In₂AlSbAs₂ (Imm2, orthorhombic) by PBEsol => lowest optical phonon at the zone centre (negative if imaginary) 50.37 cm⁻¹
GaAlBSb₃ (C222₁, orthorhombic) by MACE-MPA-0 (machine-learned potential) => lowest optical phonon at the zone centre (negative if imaginary) 56.64 cm⁻¹
Sb2Te3 (R-3m), +3% biaxial strain in the (0001) plane, other dimensions held by PBE+D3(BJ) => lowest optical phonon at the zone centre (negative if imaginary) 47.39 cm⁻¹
In2TeSe (R3m) by PBE+D3(BJ) => lowest optical phonon at the zone centre (negative if imaginary) 35.28 cm⁻¹
ordered MgS₀.₆Se₀.₄ (R3m, rhombohedral) by PET-OMat-S (machine-learned potential) => lowest optical phonon at the zone centre (negative if imaginary) 39.59 cm⁻¹
AlAg (R-3m, rhombohedral) by SevenNet-0 (machine-learned potential) => lowest optical phonon at the zone centre (negative if imaginary) 121.7 cm⁻¹
PtPdAu₂ (P2/m, monoclinic) by EAM (force field) => lowest optical phonon at the zone centre (negative if imaginary) 32.95 cm⁻¹
HgZn3S4 (P3m1), +0.75% biaxial strain in the (0001) plane by PBE => lowest optical phonon at the zone centre (negative if imaginary) 32.38 cm⁻¹